DFT results

Calculations on NiTa2O6 in P42/mnm (temperature: 300) with Boltzmann equation in PET-OMat, on a structure that the potential relaxed and DFT didn't yield a ratio of coherences' conductivity κ$_C$ to total lattice thermal conductivity at 300 K (Boltzmann equation, machine-learned force field) of 9.38 %, a relative contribution of four-phonon processes to the scattering of heat-carrying modes at 300 K, from the Boltzmann transport equation with a machine-learned potential of 9.5 %, a thermal-conductivity-weighted median phonon mean free path at 300 K from the BTE with a machine-learning interatomic potential of 18.8 nm, a κ$_{lat}$ (a axis, 300 K, MLIP-BTE) of 6.42 W/(m K), a lattice thermal conductivity along the b axis at 300 K from the Boltzmann transport equation with a machine-learning potential of 6.42 W/(m K) and a lattice thermal conductivity along [001] at 300 K obtained by solving the BTE with MLIP force constants of 5.61 W/(m K).
Calculations on the (1 1 1) PbSe$_3$ surface in P-42$_1$m, no. 113 with r2SCAN+rVV10 yield an E$_{surf}$ of 0.40 J m-2.
Calculations on La4BiO4I in Cmmm (temperature: 300) with r2SCAN meta-GGA yield a phonon thermal conductivity along the c axis at 300 K from r2SCAN Boltzmann transport calculations of 4.79 W/(m K).
Calculations on AgAuSb$_2$Te$_2$ in Cc, no. 9 (temperature: 300) with r2SCAN+rVV10 yield a phonon thermal conductivity along the c axis at 300 K from r2SCAN Boltzmann transport calculations of 1.74 W/(m K).
Calculations on SrCdO2 in I41/amd with r2SCAN meta-GGA yield a ρ$_{calc}$ of 6.41 g/cm³, a decomposition energy (negative if stable) of 12 meV per atom and a cohesive energy of 4.24 eV per atom.
With r2SCAN+rVV10, we obtain for Zn2Sn2Sb3As in C2 a V/N of 29.4 Å3/atom.
Calculations on ordered FeSe$_{1.5}$S$_{0.5}$ in Pc, no. 7 with r2SCAN+rVV10 yield a ρ$_{calc}$ of 6.78 g/cm³, a decomposition energy (negative if stable) of 21 meV per atom and a cohesive energy of 3.88 eV per atom.
With HSE06 hybrid DFT, we obtain for ZrNbVWO$_{10}$ in P2, no. 3 (carriers: holes) (remark: or more) a largest principal hole effective mass (HSE06) of 50 m₀.
Calculations on Pt$_3$GeO$_8$ in P2/m, no. 10 (temperature: 300) with r2SCAN meta-GGA yield a largest principal value of the r2SCAN BTE lattice thermal conductivity tensor at 300 K of 56.33 W/(m K), an average lattice thermal conductivity κ$_L$ at 300 K without isotope scattering (Boltzmann transport equation, r2SCAN) of 44.02 W/(m K), a four-phonon contribution to the total scattering rate of heat-carrying phonons at 300 K (BTE, r2SCAN) of 3.0 %, a MFP below which phonons contribute 50% of κ$_{lat}$ at 300 K (r²SCAN, BTE) of 97.0 nm, a κ$_L$ along a at 300 K (BTE, r2SCAN) of 36.22 W/(m K) and a κ$_{ph}$(300 K) parallel to b from the Peierls–Boltzmann equation at the r²SCAN level of 56.33 W/(m K).
Calculations on hexagonal antiperovskite Ba$_3$BiN (temperature: 900, bands: hse06, carriers: holes, doping: 19) with AMSET without the carriers' screening of phonons (r2SCAN's bands fitted to HSE06's, with spin-orbit coupling) yield a Seebeck coefficient calculated with AMSET at 900 K and a hole concentration of 10¹⁹ cm⁻³ of 338 uV/K, an AMSET power factor S²σ at optimal hole doping at 900 K of 4.9 μW/(cm K²), an AMSET best-axis power factor S²σ at optimal hole doping at 900 K of 5.9 μW/(cm K²), an AMSET peak σS² along the most favorable axis divided by σS² along the least favorable axis at equal p-type doping and 900 K of 2.0 and a peak p-type ZT at 900 K with an assumed lattice thermal conductivity of 0.35.
With r2SCAN+rVV10, we obtain for Pr$_4$BiPdTe$_3$ in R3m, no. 160 (remark: 4f moments left out) a total magnetic moment per atom of 0.00 μ_B/atom.
Calculations on GdFeNi$_2$ in P6$_3$/mmc, no. 194 with r2SCAN meta-GGA yield a max. atomic moment of 7.28 μ_B, a saturation magnetic polarisation J$_s$ of 0.77 T, a magnitude of the spin polarization at the Fermi level of 33 % and an E(lowest non-FM order) − E(FM) of -45 meV per magnetic atom.
Calculations on Cs4BiSb3 in P21 with r2SCAN meta-GGA yield a shear modulus G of 5 GPa and a Young's modulus E of 13 GPa.
With Meep, on r2SCAN, we obtain for Sc$_{12}$Ni$_6$Ge in Im-3, no. 204 a wire-grid polarisation extinction ratio for 193 nm light of 9.7 dB and a 193 nm transmittance as a wire-grid polarizer of 24 %.
Experiment gives TaSe2 (P-6m2) a density of 8.665 g/cm³ (4Ha). Calculations on TaSe$_2$ in P-6m2, no. 187 with optB86b-vdW yield a ρ$_{calc}$ of 8.57 g/cm³, a decomposition energy (negative if stable) of -57 meV per atom and a N(E$_F$) of 0.87 per eV per atom.
With HSE06 hybrid DFT, we obtain for SnGe$_2$O$_6$ in Pbcn, no. 60 a calculated min. direct gap of 3.75 eV and a ρ$_{calc}$ of 6.69 g/cm³.